N occupying the oxygen site in amorphous 1:1:4 In-Ga-Zn oxide (O site originally coordinated by two Ga (1.84, 1.88 Å) and two Zn (2.02, 2.25 Å), Fermi level at the CBM, relative to ½N$_{2}$ and ½O$_{2}$) was studied in HSE06 (remark: a learned potential made the glass; not checked against measurements, and a related check on crystals missed; a single hole may be bound too weakly; one site in one model), where its formation energy (charge 0) equals 4.66 eV.
An F atom (bonded to W, and to Ti of the surface; one of 4 alike) of intact adsorbed WF6 on bare TiN(100) (coverage 0.86 per nm²) was studied in PBEsol ΔSCF on r2SCAN+rVV10 geometries (remark: not checked against measurements), where its core-level F 1s binding-energy shift (relative to F bonded to W in gaseous WF6, after adding the adsorbate-free surface's work function) equals -5.60 eV.
Within ωB97M-V/SMD//B3LYP-D4 with no outer waters, aqueous C2H4O2 (singlet, protonated at carboxyl O; ligand, in any protonation state: acetate) is found to have a HOMO energy of -10.770 eV, a LUMO energy (may be a diffuse state) of 0.988 eV, a continuum solvation energy of -27.4 kJ/mol and a dipole moment of 2.73 D.
Within rev-vdW-DF2//r2SCAN+rVV10, the etch step *Ga + *OH + HF(g) + NH3(g) → *Ga-F + H2O(g) + NH3(g) (HF turning OH into H2O, with NH3 as the proton's relay, with its F going to Ga) on amorphous InGaZnO4 with 6.9 OH per nm² (1.16 nm² cell) (remark: not checked against measurements; a higher saddle may lie on the way; one patch of a glass that a learned potential made; the product is barely a minimum; the saddle covers only a later part of the step; the saddle covers only part of the step; the surface is metastable, as it has a lower form) is found to have a reverse barrier (from the adsorbed products) of 0.01 eV.
Within HSE06, orthorhombic NbIrSi (Pnma, no. 62) (r²SCAN geometry, b < a < c setting) is found to have a mean Fermi velocity of 3.99 ×10⁵ m/s.
the gas-phase dissociative electron attachment e⁻ + c-C5HF7 → C5HF6 (SMILES F[C]1C(F)=CC(F)(F)C1(F)F) + F⁻ (parent molecule: 1,3,3,4,4,5,5-heptafluorocyclopentene) was studied in ωB97M-V//ωB97X-D3(BJ) (remark: not checked against measurements), where its thermochemical threshold energy at 0 K equals 1.16 eV.
Within r2SCAN-D4/SMD//B3LYP-D4 with no outer waters, the aqueous conversion of [Zn(C2H4O7P2)(H2O)3]²⁻ (distorted trigonal bipyramidal, singlet, ligand bound by 2 phosphoryl O, protonated at alcohol O) to [Zn(C2H5O7P2)(OH)(H2O)2]²⁻ (tetrahedral, singlet, ligand bound by 1 phosphoryl O, protonated at alcohol O and phosphoryl O) (balanced by liquid water; ligand, in any protonation state: 1-hydroxyethane-1,1-diphosphonate) (remark: not checked against measurements) is found to have a standard Gibbs energy change at 25 °C of 9.5 kJ/mol.
splitting of chemisorbed SiHCl into adsorbed SiCl and a hydrogen adatom on Si-terminated TaSi$_{2}$(10$\bar{1}$2) was studied in rev-vdW-DF2 (remark: not checked against measurements), where its reaction energy (each species adsorbed separately) equals -0.28 eV.